[r²SCAN+rVV10] Be2S3Zn (I4/mmm, No. 139): total magnetic moment per atom = 0.00 μB per atom
[DFT-r2SCAN] Ag2O4PtZn (P2/m, No. 10), ISPIN = 1: formation enthalpy = -0.76 eV per atom
[DFT-r2SCAN] CoSc5Sn3 (P6_3/mcm, No. 193): shear modulus = 51 GPa, Young's modulus E = 126 GPa
[r²SCAN+rVV10] Ni3AgAs3 (Imma): total magnetic moment per atom = 0.00 μB per atom
[DFT-r2SCAN] H5Pd7 (Immm, No. 71): ρ = 10.67 g/cm³, E_compound − E_competing phases = 37 meV atom⁻¹, cohesive energy per atom = 3.43 eV per atom, density of states at the Fermi energy = 0.26 per eV per atom
[r²SCAN+U] NbNiO5Y (Imm2, No. 44): total magnetic moment per atom = 0.00 μB per atom
[DFT-r2SCAN] Ac4AlB12Mn3Si4 (C222, No. 21): ρ = 6.49 g/cm³, E_compound − E_competing phases = 44 meV atom⁻¹, cohesive energy per atom = 5.55 eV per atom, density of states at the Fermi energy = 0.27 per eV per atom
[r²SCAN+rVV10] ClH2NRb2 (P2_1/m, No. 11): ρ = 2.89 g/cm³, E_compound − E_competing phases = 15 meV atom⁻¹, cohesive energy per atom = 3.11 eV per atom
[DFT-r2SCAN] Sr8Ni4O15 (C2/m): occupied O p-band center = -2.02 eV
[DFT-r2SCAN] O2Y (I4/mmm, No. 139): shear modulus = 83 GPa, Young's modulus E = 212 GPa
[DFT-r2SCAN] cementite-type tricobalt carbide(0 3 1) slab: work function = 5.06 eV
[DFT-HSE06] silver monoiodide (AgI) (P-42_1m, No. 113): computed minimum direct energy gap = 2.61 eV, computed band gap with SOC = 2.07 eV [measured: AgI (cubic): band gap 2.8 eV; AgI (wurtzite, P63mc): band gap 2.8 eV (300 K)]
[r²SCAN+rVV10] CoIrPt2Te6 (R3m, No. 160): ρ = 9.96 g/cm³, E_compound − E_competing phases = 151 meV atom⁻¹, cohesive energy per atom = 4.21 eV per atom, density of states at the Fermi energy = 0.35 per eV per atom
[DFT-HSE06] Fe3Mn2O24Sr4Y4Zr3 (Cc, No. 9): largest local moment = 4.01 μB, magnetisation μ0M = 0.00 T, min(E_non-FM) − EFM = -56 meV per magnetic atom
[DFT-r2SCAN] GaNbO6Ru (P4_2nm, No. 102): ρ = 6.16 g/cm³, E_compound − E_competing phases = 59 meV atom⁻¹, cohesive energy per atom = 5.67 eV per atom
[G₀W₀@HSE06 with spin-orbit coupling] Li2NiSn (F-43m, No. 216): E_inv (G0W0, negative for inverted bands) = -1.82 eV, class margin from G₀W₀ quasiparticle energies = 0.49 eV, lasting inversion energy from one-shot GW = -0.49 eV